According to r2SCAN, an O atom (bonded to 2 In and 1 Ga; 3.40 Å from the defect) at interstitial H (charge +1; as a hydroxyl; nearest metals Ga at 2.5 Å, Zn at 2.6 Å, In at 2.8 Å, In at 2.8 Å and In at 3.0 Å) in amorphous oxide with a metal composition of In:Ga:Zn = 2:2:1 (remark: not checked against measurements; a learned potential made the glass; without the cell's charged background, about 0.2 eV higher per unit of positive charge; with the core hole its sign may differ) has an initial-state ΔBE(O 1s) vs. the O mean in the defect-free film of -0.10 eV and an initial-state O 1s core-level binding energy shift relative to the same atom in the defect-free structure of 0.10 eV.
According to PBEsol, Ca-Si co-doped wurtzite AlN with 16.7% Ca and 16.7% Si on the cation sites (stress-free, one quasi-random Al32Ca8Si8N48 cell, single domain) (remark: not checked against measurements; functionals disagree widely) has a piezoelectric tensor component e33 of 1.19 C/m2.
According to LAK on r2SCAN geometries, a Ga atom (bonded to 5 O; to 6 O without the defect; 2.31 Å from the defect) at an O vacancy (charge 0; the missing O was bonded to 1 In and 3 Ga; nearest metals Ga at 1.8 Å, Ga at 2.3 Å, Ga at 2.3 Å, In at 2.4 Å and Ga at 3.6 Å) in a-InGaZnO4 (remark: such values missed their lab check; a learned potential made the glass; it may ionize in a larger cell) has a gallium-71 quadrupolar coupling C_Q of 16.6 MHz.
According to HSE06 on r2SCAN geometries, an O atom (bonded to 3 In and 1 Zn at 2.01 to 2.23 Å) in amorphous In-Ga-Zn oxide (In:Ga:Zn = 2:1:3) (defect-free, quenched sample 1) (remark: such values missed their lab check; a learned potential made the glass) has a ¹⁷O QCC (C_Q) of -1.10 MHz.